{"compound": "Ti2MoS6", "system": "freestanding sheet, on the lattice of W2MoS6", "method": "DFT (r2SCAN)", "mean nearest-neighbour distance [angstrom]": 2.385, "separation of the outermost nuclei along the surface normal [angstrom]": 3.083, "average Ti-site bond length (6 nearest neighbors) [angstrom]": 2.410}
{"compound": "PtTiGeSi", "space_group": "P4mm, No. 99", "method": "r2SCAN+rVV10", "formation energy per atom [eV per atom]": -0.4}